DFT-r2SCAN run on (11-22) Sr3TiV2O9 surface (P-3m1) finished: surface formation energy = 1.30 J m⁻²
DFT-r2SCAN run on (0001) Mg4HfW2O12 surface (R-3) finished: surface formation energy = 0.84 J m⁻²